First-principles data

Formula	Symmetry	Case	Method	Fraction of bulk bonds broken in the ideal cut (bond cutoff 2.89 Å) [%]	Proportion of under-coordinated atoms in the unrelaxed, as-cut geometry [%]
orthorhombic iridium monosilicide	Pnma, no. 62	free-standing 0.81 nm diameter [100] nanowire, 20 atoms/cell, cell formula Ir10Si10	r²SCAN	26	75